Relaxed structures from a DFT study of Pt on Si's site next to interstitial Na in Si (Fd-3m)

They can include metastable forms and reference structures, such as a clean host or a free molecule. Learned potentials proposed many of the starting structures, and made any amorphous part.

A periodic cell (NaPtSi255, net moment 1 μB), relaxed in HSE06:
257
Lattice="-10.8781 10.8781 10.8781 10.8781 -10.8781 10.8781 10.8781 10.8781 -10.8781" pbc="T T T"
Si 10.88 8.16 -8.161
Si 8.167 10.881 -8.16
Si 9.524 6.803 -6.799
Si 6.816 9.526 -6.793
Si 10.881 5.444 -5.44
Si 16.308 5.442 -5.437
Si 5.451 5.454 -5.427
Si 8.169 8.162 -5.434
Si 5.468 10.889 -5.424
Si 4.081 4.096 -4.077
Si 9.523 4.084 -4.084
Si 14.953 4.079 -4.078
Si 6.821 6.802 -4.064
Si 12.238 6.799 -4.074
Si 9.526 9.52 -4.071
Si 6.82 12.25 -4.072
Si 4.224 9.563 -3.933
Si 5.437 2.728 -2.72
Si 16.314 2.721 -2.72
Si 8.172 5.436 -2.711
Si 13.595 5.436 -2.715
Si 2.73 5.453 -2.705
Si 10.882 8.157 -2.711
Si 2.734 10.889 -2.688
Si 8.171 10.882 -2.709
Si 5.44 13.596 -2.717
Si 5.522 8.145 -2.635
Si 4.071 1.368 -1.366
Si 1.361 4.091 -1.352
Si 6.801 4.083 -1.357
Si 12.239 4.07 -1.356
Si 14.951 6.794 -1.351
Si 4.068 17.672 -1.372
Si 17.665 4.077 -1.347
Si 4.094 6.801 -1.336
Si 9.529 6.794 -1.346
Si 1.365 9.526 -1.341
Si 6.853 9.525 -1.305
Si 4.086 12.25 -1.337
Si 0.003 -0.001 -0.001
Si 2.718 2.724 0.002
Si 8.156 2.718 -0.002
Si 13.59 2.701 0.006
Si -0.002 5.441 0.01
Si 5.447 5.436 0.014
Si 10.882 5.425 0.009
Si 16.304 5.43 0.013
Si 2.724 8.161 0.012
Si 8.194 8.155 0.036
Si 13.593 8.155 0.008
Si -0.002 10.881 0.01
Si 5.449 10.882 0.014
Si 2.718 13.603 0.012
Si 5.425 16.315 -0.007
Si 2.715 19.035 -0.008
Si 12.242 1.312 1.367
Si 1.359 1.361 1.359
Si 6.777 1.372 1.353
Si 17.679 1.357 1.361
Si -1.361 4.079 1.365
Si 4.075 4.084 1.365
Si 9.527 4.056 1.369
Si 14.949 4.059 1.368
Si 1.359 6.802 1.366
Si 6.812 6.794 1.372
Si 12.239 6.789 1.367
Si -1.363 9.518 1.365
Si 4.087 9.52 1.368
Si 9.54 9.522 1.382
Si 1.359 12.239 1.366
Si 6.805 12.246 1.368
Si -1.356 14.957 1.36
Si 4.074 14.962 1.365
Si 1.359 17.677 1.356
Si -1.356 20.396 1.357
Si 10.765 -2.471 2.601
Si 5.427 -2.716 2.715
Si 16.345 -2.705 2.709
Si 13.613 -0.077 2.695
Si 2.717 0 2.718
Si 8.128 0.011 2.705
Si 0.002 2.721 2.721
Si 5.428 2.725 2.722
Si 10.883 2.68 2.725
Si 16.308 2.698 2.728
Si 2.718 5.443 2.723
Si 8.168 5.425 2.724
Si 13.593 5.421 2.724
Si -0.003 8.159 2.723
Si 5.447 8.157 2.724
Si 10.888 8.152 2.73
Si -2.721 10.877 2.723
Si 2.721 10.879 2.722
Si 8.164 10.882 2.725
Si 0 13.599 2.723
Si 5.439 13.604 2.722
Si -2.711 16.32 2.718
Si 2.716 16.322 2.721
Si 9.476 -4.011 4.046
Si 4.073 -4.075 4.08
Na 12.238 -3.981 4.08
Si 15.001 -4.013 4.115
Si 1.359 -1.359 4.08
Si 6.781 -1.352 4.074
Pt 12.24 -1.345 4.082
Si 9.529 1.31 4.085
Si 14.944 1.308 4.074
Si -1.354 1.361 4.08
Si 4.073 1.361 4.08
Si 1.359 4.082 4.08
Si 6.803 4.069 4.081
Si 12.237 4.052 4.08
Si 17.671 4.068 4.078
Si -1.365 6.798 4.079
Si 4.084 6.798 4.08
Si 9.525 6.788 4.081
Si 14.951 6.788 4.078
Si 1.359 9.519 4.08
Si 6.805 9.519 4.081
Si -1.362 12.24 4.079
Si 4.081 12.24 4.08
Si -4.074 14.97 4.082
Si 1.359 14.961 4.08
Si 2.717 -2.718 5.442
Si 0.002 0.001 5.442
Si 5.43 0.003 5.441
Si -2.71 2.725 5.438
Si 2.717 2.721 5.439
Si 8.166 2.699 5.432
Si 13.592 2.68 5.435
Si 0 5.443 5.436
Si 5.444 5.435 5.437
Si 10.882 5.421 5.435
Si 16.308 5.425 5.435
Si -2.728 8.157 5.435
Si 2.722 8.159 5.437
Si 8.166 8.155 5.435
Si 13.587 8.152 5.43
Si -0.002 10.879 5.437
Si 5.44 10.877 5.436
Si -2.719 13.603 5.438
Si 2.719 13.599 5.437
Si 8.145 13.597 5.433
Si 10.803 -5.454 5.514
Si 8.13 -2.704 5.451
Si 10.858 -0.076 5.462
Si 13.713 -2.476 5.561
Si 9.469 -6.826 6.848
Si 6.782 -4.077 6.804
Si 12.272 -4.016 6.845
Si 4.075 -1.36 6.802
Si 9.484 -1.367 6.835
Si 12.233 1.311 6.79
Si 1.36 1.362 6.801
Si 6.796 1.357 6.799
Si -1.356 4.083 6.794
Si 4.08 4.079 6.795
Si 9.526 4.059 6.792
Si 14.948 4.056 6.79
Si -4.093 6.794 6.788
Si 1.359 6.802 6.793
Si 6.807 6.793 6.793
Si 12.236 6.788 6.793
Si -1.368 9.52 6.791
Si 4.082 9.518 6.795
Si 9.525 9.517 6.792
Si -4.086 12.246 6.791
Si 1.359 12.239 6.793
Si 6.794 12.236 6.799
Si -2.728 5.436 8.145
Si 2.721 5.441 8.149
Si 8.171 5.43 8.146
Si 13.593 5.425 8.15
Si -5.475 8.155 8.124
Si -0.005 8.161 8.147
Si 5.449 8.159 8.147
Si -2.731 10.882 8.145
Si 2.721 10.881 8.149
Si 8.17 10.88 8.148
Si 0.001 13.604 8.148
Si 10.884 -8.159 8.173
Si 8.136 -5.425 8.182
Si 5.428 -2.719 8.17
Si 10.867 -2.705 8.189
Si 2.716 -0.001 8.16
Si 8.134 0.004 8.183
Si 0.001 2.725 8.158
Si 5.438 2.72 8.156
Si 10.885 2.7 8.153
Si 10.882 8.155 8.152
Si 9.518 -9.52 9.523
Si 9.513 -4.077 9.536
Si 1.361 -1.359 9.525
Si 6.782 -1.361 9.536
Si -1.353 1.368 9.525
Si 4.079 1.358 9.514
Si 9.518 1.357 9.522
Si -4.082 4.082 9.517
Si 1.358 4.091 9.513
Si 6.811 4.077 9.507
Si 12.236 4.07 9.515
Si -1.375 6.802 9.496
Si 4.084 6.801 9.501
Si 9.524 6.794 9.511
Si -4.133 9.525 9.465
Si 1.354 9.526 9.501
Si 6.815 9.517 9.502
Si 4.079 12.236 9.516
Si -1.368 12.251 9.495
Si -2.802 8.145 10.796
Si 2.731 8.173 10.848
Si -0.016 10.89 10.846
Si 8.158 -8.158 10.882
Si 8.148 -2.72 10.89
Si 0.004 0.004 10.884
Si 5.427 0.002 10.89
Si -2.718 2.728 10.88
Si 2.713 2.719 10.865
Si 8.161 2.721 10.879
Si 10.88 5.435 10.874
Si -0.011 5.454 10.866
Si 5.461 5.453 10.856
Si 8.169 8.159 10.868
Si -5.452 10.882 10.868
Si 5.463 10.882 10.854
Si -1.504 9.564 12.093
Si 6.79 -4.085 12.245
Si 4.072 -1.361 12.246
Si 1.361 1.367 12.241
Si 6.803 1.358 12.239
Si -1.362 4.097 12.236
Si 4.128 4.052 12.19
Si -4.102 6.802 12.223
Si 6.815 6.802 12.233
Si 1.326 6.864 12.193
Si -6.807 9.52 12.23
Si 4.113 9.511 12.203
Si 2.795 5.424 13.523
Si 8.152 -5.444 13.601
Si 5.431 -2.723 13.602
Si 2.716 0.004 13.601
Si -0.004 2.73 13.594
Si 5.452 2.719 13.605
Si -2.731 5.456 13.587
Si 1.36 -1.359 14.958
Si 6.792 -1.359 14.956
Si -1.357 1.367 14.96
Si 4.076 1.367 14.956
Si -4.084 4.093 14.956
Si 1.359 4.079 14.958
Si 0.003 0.004 16.315
Si 5.433 0.004 16.313
Si 2.723 2.73 16.322
Si 4.057 -1.356 17.656
Si 1.357 1.367 17.675
Si 2.714 0.004 19.032
Si 1.358 -1.359 20.39

A periodic cell (NaPtSi255, charge -1, net moment 2 μB), relaxed in r2SCAN:
257
Lattice="-10.8885 10.8885 10.8885 10.8885 -10.8885 10.8885 10.8885 10.8885 -10.8885" pbc="T T T"
Si 8.181 10.884 -8.167
Na 10.851 8.129 -5.442
Si 8.111 8.163 -5.445
Si 6.785 6.797 -4.076
Si 6.788 12.273 -4.088
Si 12.372 6.741 -4.027
Si 9.462 9.65 -4.027
Si 5.444 2.721 -2.722
Si 8.166 5.445 -2.723
Si 13.665 5.381 -2.662
Si 5.432 8.168 -2.718
Si 10.891 8.169 -2.69
Si 8.103 10.943 -2.662
Si 5.433 13.624 -2.719
Si 2.72 16.344 -2.709
Si 4.088 1.366 -1.356
Si 14.975 1.357 -1.359
Si 6.807 4.085 -1.361
Si 4.078 6.808 -1.359
Si 9.525 6.803 -1.353
Si 1.36 9.526 -1.362
Si 4.079 12.252 -1.359
Si 12.247 4.058 -1.339
Si 6.78 9.526 -1.338
Si 0.019 -0.004 0.04
Si 10.889 -0.005 0.004
Si 16.336 -0.001 0.002
Si 2.722 2.741 -0.013
Si 8.174 2.724 -0.002
Si 13.614 2.707 0.015
Si 10.892 5.443 0.005
Si 5.446 5.451 -0.002
Si 2.717 8.166 0.004
Si 8.165 8.17 0.005
Si 0 10.886 -0.001
Si 5.429 10.892 0.015
Si 2.72 13.614 0.001
Si 9.525 -1.363 1.363
Si 14.968 -1.36 1.358
Si 4.095 -1.315 1.371
Si 1.407 1.372 1.371
Si 6.812 1.37 1.356
Si 12.249 1.353 1.37
Si 17.7 1.355 1.367
Si -1.351 4.079 1.366
Si 4.092 4.09 1.356
Si 9.532 4.086 1.364
Si 14.975 4.082 1.364
Si 1.359 6.803 1.363
Si 6.808 6.81 1.364
Si 12.254 6.807 1.361
Si -1.361 9.525 1.361
Si 4.075 9.526 1.37
Si 9.529 9.532 1.362
Si 1.362 12.246 1.358
Si 6.804 12.253 1.364
Si 4.077 14.978 1.367
Si 1.334 17.69 1.365
Si -1.365 20.389 1.365
Si 5.436 -2.709 2.716
Si 10.886 -2.724 2.723
Si 8.165 0.003 2.721
Si 13.611 -0.003 2.727
Si 2.83 0.107 2.741
Si 0.013 2.714 2.716
Si 10.89 2.722 2.726
Si 16.337 2.721 2.723
Si 5.503 2.781 2.718
Si -2.717 5.441 2.724
Si 2.725 5.443 2.721
Si 13.612 5.445 2.724
Si 8.194 5.472 2.723
Si -0.002 8.164 2.723
Si 5.444 8.168 2.726
Si 10.897 8.175 2.722
Si 2.719 10.889 2.727
Si 8.167 10.891 2.724
Si -0.003 13.603 2.717
Si 5.443 13.615 2.723
Si 2.717 16.347 2.721
Si -0.044 19.011 2.725
Pt 1.414 -1.307 3.884
Si -1.486 17.569 3.976
Si 4.079 -4.069 4.085
Si 9.525 -4.083 4.087
Si 6.802 -1.356 4.082
Si 12.248 -1.363 4.081
Si 17.68 -1.351 4.071
Si -1.347 1.357 4.085
Si 4.162 1.44 4.067
Si 9.527 1.361 4.083
Si 14.969 1.368 4.085
Si -4.086 4.087 4.086
Si 1.366 4.08 4.082
Si 6.845 4.123 4.082
Si 12.249 4.087 4.085
Si -1.361 6.803 4.087
Si 4.084 6.805 4.083
Si 9.545 6.823 4.087
Si -4.085 9.525 4.086
Si 1.359 9.525 4.081
Si 6.809 9.527 4.085
Si -1.363 12.244 4.08
Si 4.09 12.246 4.085
Si 1.371 14.957 4.071
Si 10.886 -5.446 5.446
Si 8.163 -2.72 5.441
Si 13.608 -2.72 5.441
Si 2.712 -2.65 5.359
Si 0.072 -0.01 5.36
Si 5.446 0.015 5.438
Si 10.887 -0.003 5.441
Si 16.326 0.005 5.444
Si -2.718 2.724 5.436
Si 2.737 2.723 5.438
Si 8.171 2.728 5.443
Si 13.609 2.728 5.448
Si -5.447 5.448 5.445
Si 0.002 5.441 5.441
Si 5.45 5.449 5.443
Si 10.892 5.45 5.449
Si -2.724 8.164 5.446
Si 2.719 8.165 5.441
Si 8.172 8.17 5.449
Si 0.002 10.886 5.441
Si 5.45 10.887 5.448
Si -2.731 13.596 5.442
Si 2.727 13.604 5.444
Si -0.003 16.278 5.444
Si 9.529 -6.81 6.811
Si 6.804 -4.084 6.803
Si 12.248 -4.078 6.799
Si 4.076 -1.367 6.777
Si 9.526 -1.364 6.802
Si 14.967 -1.358 6.804
Si 1.355 1.355 6.777
Si 6.809 1.361 6.801
Si 12.248 1.357 6.8
Si -1.362 4.082 6.803
Si 4.083 4.087 6.801
Si 9.53 4.084 6.805
Si 14.963 4.097 6.811
Si -4.088 6.807 6.811
Si 1.358 6.804 6.802
Si 6.806 6.808 6.805
Si 12.249 6.81 6.814
Si -6.809 9.526 6.815
Si -1.356 9.526 6.799
Si 4.079 9.526 6.8
Si 9.532 9.527 6.814
Si -4.087 12.242 6.807
Si 1.364 12.245 6.804
Si 6.819 12.241 6.811
Si -1.369 14.951 6.812
Si 4.107 14.955 6.8
Si 2.723 0.001 8.141
Si 10.888 -8.169 8.176
Si 8.166 -5.444 8.165
Si 13.607 -5.435 8.158
Si 5.444 -2.713 8.154
Si 10.887 -2.722 8.164
Si 8.166 -0.003 8.161
Si 13.608 0.001 8.167
Si 0.009 2.722 8.154
Si 5.443 2.721 8.16
Si 10.889 2.715 8.159
Si -2.722 5.444 8.165
Si 2.719 5.444 8.162
Si 8.167 5.445 8.165
Si -5.447 8.166 8.176
Si 0 8.165 8.164
Si 5.437 8.168 8.159
Si 10.892 8.17 8.179
Si -8.167 10.888 8.179
Si -2.713 10.885 8.158
Si 2.723 10.886 8.167
Si 8.177 10.886 8.18
Si 0.002 13.599 8.17
Si 5.458 13.599 8.17
Si 6.813 -6.809 9.531
Si 12.254 -6.791 9.517
Si 4.106 -4.078 9.538
Si 9.528 -4.084 9.527
Si 6.806 -1.366 9.524
Si 1.373 -1.349 9.529
Si -1.356 1.384 9.539
Si 4.078 1.356 9.515
Si 9.528 1.351 9.519
Si -4.087 4.091 9.531
Si 1.357 4.085 9.524
Si 6.802 4.08 9.522
Si 12.245 4.074 9.519
Si -1.362 6.806 9.527
Si 4.073 6.806 9.519
Si 9.524 6.802 9.529
Si -9.526 9.529 9.547
Si -4.069 9.532 9.516
Si 1.359 9.526 9.527
Si 6.796 9.523 9.519
Si -1.358 12.244 9.53
Si 9.545 -9.539 9.551
Si -6.817 6.823 9.551
Si 8.174 -8.17 10.895
Si 5.456 -5.446 10.897
Si 10.888 -5.444 10.887
Si 2.726 -2.722 10.888
Si 8.167 -2.722 10.888
Si 0 0.004 10.888
Si 5.44 -0.004 10.879
Si -2.724 2.735 10.897
Si 2.718 2.718 10.879
Si 8.16 2.705 10.875
Si 0 5.445 10.888
Si 5.427 5.438 10.875
Si 10.89 5.434 10.878
Si -5.448 5.452 10.895
Si -8.17 8.185 10.928
Si -2.722 8.166 10.887
Si 2.719 8.166 10.888
Si 8.156 8.168 10.878
Si -5.425 10.888 10.875
Si 4.085 -1.363 12.249
Si 1.359 1.363 12.249
Si 6.798 1.351 12.245
Si 4.073 4.076 12.245
Si 9.525 4.059 12.226
Si 1.359 6.806 12.25
Si 6.782 6.803 12.226
Si 6.813 -4.084 12.256
Si -1.362 4.092 12.256
Si -4.087 6.815 12.254
Si 5.445 -2.724 13.612
Si 2.712 -0.01 13.608
Si 8.162 -0.005 13.609
Si -0.001 2.723 13.612
Si 5.41 2.687 13.605
Si 8.064 5.342 13.552
Si -2.726 5.45 13.613
Si 2.718 5.44 13.609
Si 5.436 8.164 13.606
Si 4.081 -4.08 14.974
Si 1.361 -1.361 14.976
Si 4.062 1.34 14.975
Si -1.358 1.359 14.975
Si 6.753 4.031 14.974
Si -4.08 4.081 14.974
Si 1.359 4.081 14.974
Si 4.078 6.803 14.969
Si 2.721 -2.721 16.338
Si 0.001 -0.001 16.338
Si 5.438 -0.007 16.336
Si -2.719 2.72 16.334
Si 2.715 2.716 16.336
Si -5.443 5.448 16.324
Si 5.43 5.435 16.331
Si 1.359 1.358 17.703
Si 4.076 4.079 17.695

A periodic cell (NaPtSi255, charge -1, net moment 2 μB), relaxed in HSE06:
257
Lattice="-10.8781 10.8781 10.8781 10.8781 -10.8781 10.8781 10.8781 10.8781 -10.8781" pbc="T T T"
Si 8.174 10.874 -8.16
Na 10.84 8.121 -5.442
Si 8.104 8.156 -5.439
Si 6.778 6.791 -4.072
Si 6.783 12.262 -4.086
Si 12.36 6.738 -4.027
Si 9.457 9.641 -4.027
Si 5.438 2.719 -2.719
Si 8.159 5.44 -2.721
Si 13.652 5.378 -2.662
Si 5.427 8.161 -2.716
Si 10.882 8.163 -2.692
Si 8.097 10.933 -2.662
Si 5.429 13.612 -2.717
Si 2.718 16.329 -2.706
Si 4.084 1.365 -1.354
Si 14.961 1.357 -1.358
Si 6.8 4.081 -1.36
Si 4.074 6.802 -1.358
Si 9.517 6.798 -1.354
Si 1.359 9.517 -1.361
Si 4.076 12.242 -1.358
Si 12.236 4.056 -1.339
Si 6.775 9.517 -1.339
Si 0.02 -0.004 0.043
Si 10.879 -0.004 0.004
Si 16.321 0 0.001
Si 2.718 2.739 -0.013
Si 8.166 2.723 -0.002
Si 13.601 2.706 0.014
Si 5.442 5.447 -0.002
Si 10.882 5.44 0.003
Si 2.715 8.16 0.004
Si 8.158 8.163 0.003
Si 0 10.876 -0.001
Si 5.425 10.882 0.014
Si 2.719 13.602 0.001
Si 9.516 -1.361 1.361
Si 14.954 -1.358 1.357
Si 4.09 -1.31 1.372
Si 1.409 1.371 1.373
Si 6.806 1.369 1.354
Si 12.237 1.353 1.368
Si 17.684 1.355 1.365
Si -1.35 4.076 1.365
Si 4.088 4.087 1.354
Si 9.524 4.083 1.361
Si 14.961 4.079 1.362
Si 1.358 6.797 1.361
Si 6.802 6.805 1.361
Si 12.243 6.802 1.359
Si -1.36 9.517 1.359
Si 4.072 9.518 1.368
Si 9.521 9.524 1.359
Si 1.361 12.236 1.357
Si 6.798 12.242 1.362
Si 4.073 14.965 1.365
Si 1.33 17.672 1.364
Si -1.365 20.367 1.364
Si 5.431 -2.705 2.713
Si 10.876 -2.721 2.72
Si 8.158 0.004 2.718
Si 13.599 -0.001 2.724
Si 2.834 0.115 2.745
Si 0.014 2.712 2.714
Si 10.88 2.721 2.723
Si 16.322 2.72 2.72
Si 5.501 2.782 2.714
Si -2.714 5.436 2.721
Si 2.722 5.439 2.718
Si 13.6 5.441 2.721
Si 8.188 5.469 2.719
Si -0.002 8.157 2.72
Si 5.44 8.161 2.723
Si 10.887 8.168 2.718
Si 2.717 10.88 2.724
Si 8.16 10.881 2.721
Si -0.003 13.591 2.714
Si 5.438 13.603 2.72
Si 2.715 16.333 2.718
Si -0.056 18.981 2.722
Pt 1.409 -1.31 3.863
Si -1.49 17.547 3.977
Si 4.074 -4.063 4.081
Si 9.517 -4.079 4.083
Si 6.796 -1.354 4.078
Si 12.236 -1.361 4.077
Si 17.663 -1.349 4.067
Si -1.344 1.355 4.081
Si 4.164 1.445 4.067
Si 9.518 1.361 4.078
Si 14.955 1.367 4.081
Si -4.081 4.083 4.082
Si 1.365 4.077 4.078
Si 6.841 4.122 4.078
Si 12.238 4.084 4.081
Si -1.36 6.798 4.083
Si 4.08 6.799 4.078
Si 9.536 6.817 4.083
Si -4.081 9.517 4.082
Si 1.358 9.517 4.077
Si 6.803 9.519 4.081
Si -1.362 12.233 4.076
Si 4.086 12.236 4.081
Si 1.37 14.945 4.067
Si 2.707 -2.642 5.349
Si 0.076 -0.012 5.349
Si 10.876 -5.44 5.441
Si 8.155 -2.716 5.435
Si 13.596 -2.717 5.435
Si 5.442 0.017 5.433
Si 10.877 -0.002 5.435
Si 16.311 0.006 5.439
Si -2.714 2.721 5.43
Si 2.735 2.723 5.433
Si 8.164 2.727 5.438
Si 13.597 2.726 5.443
Si -5.441 5.443 5.44
Si 0.003 5.436 5.435
Si 5.445 5.445 5.438
Si 10.883 5.445 5.444
Si -2.721 8.157 5.441
Si 2.717 8.158 5.435
Si 8.164 8.164 5.444
Si 0.002 10.877 5.435
Si 5.445 10.878 5.443
Si -2.729 13.584 5.437
Si 2.724 13.592 5.439
Si -0.004 16.264 5.439
Si 9.52 -6.803 6.804
Si 14.95 -6.802 6.801
Si 6.798 -4.079 6.796
Si 12.237 -4.073 6.793
Si 4.072 -1.365 6.768
Si 9.517 -1.362 6.795
Si 14.953 -1.356 6.797
Si 1.354 1.353 6.768
Si 6.804 1.361 6.795
Si 12.237 1.356 6.792
Si -1.36 4.079 6.796
Si 4.08 4.085 6.795
Si 9.522 4.081 6.798
Si 14.949 4.094 6.805
Si -4.084 6.801 6.804
Si 1.357 6.798 6.795
Si 6.8 6.803 6.798
Si 12.237 6.804 6.808
Si -6.802 9.517 6.809
Si -1.354 9.518 6.793
Si 4.075 9.518 6.792
Si 9.523 9.519 6.808
Si -4.084 12.231 6.801
Si 1.363 12.234 6.797
Si 6.813 12.23 6.805
Si -1.368 14.937 6.806
Si 4.103 14.942 6.792
Si 5.438 -2.709 8.144
Si 2.721 0.002 8.132
Si 0.01 2.719 8.144
Si 10.878 -8.161 8.169
Si 8.158 -5.438 8.157
Si 13.594 -5.429 8.15
Si 10.877 -2.719 8.157
Si 8.16 -0.002 8.154
Si 13.595 0.002 8.159
Si 5.438 2.719 8.152
Si 10.879 2.713 8.151
Si -2.719 5.439 8.157
Si 2.717 5.441 8.154
Si 8.159 5.44 8.157
Si -5.442 8.159 8.169
Si 0 8.158 8.156
Si 5.432 8.161 8.151
Si 10.882 8.163 8.172
Si -8.159 10.878 8.172
Si -2.71 10.875 8.15
Si 2.721 10.876 8.159
Si 8.17 10.877 8.172
Si 0.002 13.586 8.162
Si 5.452 13.588 8.161
Si 9.537 -9.531 9.544
Si 6.807 -6.802 9.522
Si 12.242 -6.784 9.508
Si 4.102 -4.073 9.528
Si 9.519 -4.079 9.518
Si 6.8 -1.364 9.514
Si 1.372 -1.347 9.518
Si -1.354 1.384 9.528
Si 4.074 1.355 9.506
Si 9.52 1.35 9.51
Si -4.083 4.088 9.522
Si 1.355 4.081 9.514
Si 6.796 4.077 9.513
Si 12.234 4.07 9.509
Si -6.812 6.818 9.544
Si -1.36 6.8 9.518
Si 4.069 6.801 9.51
Si 9.515 6.796 9.52
Si -9.517 9.521 9.539
Si -4.065 9.523 9.507
Si 1.358 9.518 9.517
Si 6.788 9.515 9.509
Si -1.357 12.233 9.52
Si 8.166 -8.162 10.884
Si 5.451 -5.44 10.886
Si 10.878 -5.438 10.876
Si 2.723 -2.719 10.876
Si 8.159 -2.719 10.877
Si 0 0.004 10.876
Si 5.435 -0.004 10.868
Si -2.721 2.732 10.886
Si 2.715 2.716 10.868
Si 8.153 2.703 10.864
Si -5.443 5.447 10.884
Si 0 5.44 10.877
Si 5.422 5.434 10.864
Si 10.88 5.428 10.866
Si -8.164 8.179 10.922
Si -2.72 8.159 10.876
Si 2.717 8.159 10.877
Si 8.147 8.161 10.866
Si -5.42 10.878 10.865
Si 6.807 -4.08 12.244
Si 4.081 -1.361 12.237
Si 1.358 1.362 12.237
Si 6.791 1.351 12.232
Si -1.361 4.088 12.244
Si 4.069 4.072 12.232
Si 9.516 4.056 12.214
Si -4.083 6.81 12.243
Si 1.358 6.799 12.237
Si 6.775 6.797 12.214
Si 8.053 5.334 13.539
Si 5.44 -2.72 13.598
Si 2.71 -0.009 13.594
Si 8.154 -0.004 13.595
Si -0.001 2.721 13.598
Si 5.403 2.684 13.592
Si -2.723 5.445 13.599
Si 2.715 5.435 13.595
Si 5.431 8.156 13.593
Si 4.078 -4.075 14.96
Si 1.36 -1.359 14.961
Si 4.058 1.339 14.961
Si -1.357 1.359 14.96
Si 6.745 4.026 14.961
Si -4.076 4.078 14.96
Si 1.357 4.078 14.96
Si 4.074 6.797 14.954
Si 2.719 -2.718 16.323
Si 0.001 0 16.323
Si 5.433 -0.007 16.321
Si -2.716 2.718 16.318
Si 2.712 2.714 16.321
Si -5.438 5.445 16.308
Si 5.425 5.431 16.315
Si 1.358 1.357 17.687
